compound	space group	system	theory	remark	result	observed
CrMn2Cl6	C2/m	-	r2SCAN+rVV10	-	total magnetic moment per atom 1.6 μ_B/atom	-
Li2MoS4	I-42m	-	r2SCAN+rVV10	-	CBM effective mass 0.71 m0	-
Cd3MnS3Se	Amm2, #38	-	LDA	-	largest local spin magnetic moment μ_spin 4.109 μ_B; magnetocrystalline anisotropy K per atom (K > 0 for an easy axis) -0.002 meV/atom; Ku -0.013 MJ/m³; orbital part of the moment on the most strongly magnetic element 0.006 μ_B	-
Fe7Ru3PdNi3	P4mm	-	GGA-PBEsol	doubtful	atomic volume 12 Å3/atom	-
Mn2FeSn	P4/mmm	-	MACE-MPA-0 (machine-learned potential)	-	lowest zone-center optical phonon frequency (negative if imaginary) 123.8 1/cm	-
Ir2Si2U	I4/mmm, #139	-	AM05+SOC	-	calculated band gap 0.0 eV	Ir2Si2U (CaBe2Ge2 type, P4/nmm): band gap = 0 eV (a metal, no gap)
GST124	R3m, #160	+1.2% uniaxial strain along [11-20]	LDA	-	calculated band gap 0.2 eV	-
Zr3TaC2	C2/m	-	HSE06	-	calculated band gap 0.0 eV	-
Ga2Al8P4Sb5As	C2	-1% biaxial strain in the (001) plane	HSE06	-	calculated band gap 1.4 eV	-
calcium fluoride	Fm-3m, #225	-	r²SCAN	-	hole conductivity effective mass (directional harmonic mean) 2.002 m0	-
PbGeP2	I-42d	-	WC	-	E_f 0.1 eV/atom	-
fluorite-type silica	Fm-3m, #225	-	r2SCAN+D3(BJ)	doubtful: it includes the strain energy of another functional's geometry	E_f -1.7 eV/atom	SiO2 (alpha, P3121): formation enthalpy = -910.94 kJ/mol, or -3.1471 eV/atom (298 K)
AuGdOSe	P4/nmm, #129	-	GGA-PBEsol	-	total magnetic moment per atom 1.8 μ_B/atom	-
AlBPSb	Pm, #6	-	MACE-MPA-0 (machine-learned potential)	-	G_VRH 30.73 GPa; Young's modulus (Voigt–Reuss–Hill average) 81.64 GPa; Poisson's ratio (Voigt–Reuss–Hill average) 0.329; estimated Vickers hardness (empirical correlation) 4.640 GPa; longitudinal acoustic velocity (polycrystalline average) 5.452 km/s; polycrystalline transverse sound velocity 2.756 km/s	-
CGd2N2O2	P-3m1, #164	on the lattice of Ho2CN2O2	GGA-PBEsol	-	average nearest-neighbor distance ⟨dNN⟩ 1.795 angstrom; average of the 7 shortest interatomic distances from the Gd site 2.358 angstrom	-
BeCd2Te2Se	Cm	-	GGA-PBEsol	-	hole conductivity effective mass (directional harmonic mean) 0.215 m0; G_VRH 16.49 GPa; Young's modulus (Voigt–Reuss–Hill average) 44.32 GPa; Poisson's ratio (Voigt–Reuss–Hill average) 0.344; longitudinal acoustic velocity (polycrystalline average) 3.513 km/s	-
AlLa2Pd4Pt2	C2/m, #12	+3.6% uniaxial strain along [001], other dimensions held	r²SCAN	doubtful	strain energy Es 12.27 meV/atom	-
Ge4La5	C2/m, #12	-	r²SCAN	-	E_f -0.9 eV/atom	-
TaCu2Al	P63/mmc	-	HSE06	-	calculated band gap 0.0 eV	-
MnPd3Zn4	P4/mmm, #123	-1% biaxial strain in the (001) plane	GGA-PBEsol	-	out-of-plane strain ε⊥ for the (001) orientation 1.684 %	-
Cs2SnCl2At2	I4/mmm	at 2 GPa	HSE06	-	calculated smallest direct gap 1.802 eV; hole conductivity effective mass (directional harmonic mean) 0.240 m0	-
As4La5P	I4/mmm, #139	-	r²SCAN	-	E_f -1.9 eV/atom	-
PtSiGe	Imma	-	LDA	doubtful: it includes the strain energy of another functional's geometry	relative energy vs. P4/nmm ordering 16.52 meV/atom	-
Al6CoNi2Rh3	Pm, #6	-	HSE06	-	electronic DOS in a window of about ±0.4 eV centered on the Fermi energy 0.210 states/eV per atom; spin polarization around the Fermi energy 12.13 %; largest local spin magnetic moment μ_spin 1.481 μ_B	-